crystal & space group & method & ΔEf [eV per atom] \\
\hline
AlRhTiV & #216 & r²SCAN & -0.77 \\
Cl6KMnRb & #149 & r2SCAN+U+rVV10 & -1.53 \\
B6CaIr12 & #166 & r²SCAN & -0.26 \\
BaRhPdSn2 & I-4m2 & r²SCAN & -0.67 \\
Y4Ag3 & I4/mmm & r²SCAN & -0.21 \\
CaGe2Zn2 & #12 & r²SCAN & -0.38 \\
B4Rh5Y2 & #69 & r²SCAN & -0.79 \\
CrSnF4 & C2/c & r2SCAN+U & -2.48 \\
Rh2Sc & #227 & r²SCAN & -0.73 \\
PdTi7 & #139 & r²SCAN & -0.12 \\
Cl7In2KSn2 & #44 & r2SCAN+rVV10 & -1.26 \\
Mo3Se3Tl & #176 & r²SCAN & -0.59 \\
Y6IrAg5 & Cmmm & r²SCAN & -0.43 \\
Na3AlF7 & P-1 & r²SCAN & -3.04 \\
CuIr2Ni & #119 & r²SCAN & 0.06 \\
As3Ir4La2Sn & #115 & r²SCAN & -0.79 \\
Fe3PdPt2 & #74 & r²SCAN & -0.27 \\
EuNaO9P3 & #2 & r²SCAN & -2.60 \\
Pt4Si2Sr3 & #12 & r²SCAN & -1.00 \\
YPt2Al3 & P6/mmm & r²SCAN & -1.12 \\
C9H8CuN4O3 & P-1 & r2SCAN+rVV10 & -0.14 \\
CKNO & #160 & r²SCAN & -1.07 \\
C22H42 & P-1 & r2SCAN+rVV10 & -0.13 \\
Hf6MnSn2 & #189 & r²SCAN & -0.30 \\